First-principles data

formula  space group  system  method  remark  result
Nb3Rh  Fm-3m  -  vdW-DF-cx  -  energy of formation -0.20 eV per atom
Be2AuGaSe4  I-42m  -  GGA-PBEsol  -  mean electron mass 0.13 electron masses
B3GaN4  P3m1  -  r²SCAN  without LO-TO splitting  top optical phonon 1237 cm⁻¹
Cu5Al  Cmmm  -  EAM (force field)  -  volume 12.7 Å³ per atom
NbO  P4/nmm  -  GGA-PBEsol  without LO-TO splitting  top optical phonon 502 cm⁻¹
WRu4Al3  P4/mmm  -  PET-OMat-S (machine-learned potential)  -  volume 13.9 Å³ per atom
SrAu5  F-43m  -  r2SCAN+SOC  -  energy of formation -0.45 eV per atom
MgHfZnGa  Pmmm  +0.75% biaxial strain in the (010) plane  HSE  -  density of states within about 0.2 eV of the Fermi level 0.261 states/eV per atom; mean Fermi velocity 7.508 10⁵ m/s; energy relative to the unstrained cell 1.099 meV/atom; mean in-plane stress, positive in tension 1.320 GPa
Sr2RhZn  Amm2  -  GGA-PBEsol  -  energy of formation -0.26 eV per atom
CaFe2Al3  P4/mmm  -  TM  -  volume 15.6 Å³ per atom
InGa3PSb3  P3m1  -  MS-B86bl  -  density of states within about 0.2 eV of the Fermi level 0.070 states/eV per atom
HfTi2Mg  P4/mmm  -  PET-MAD-S 1.6 (machine-learned potential)  -  bulk modulus 85 GPa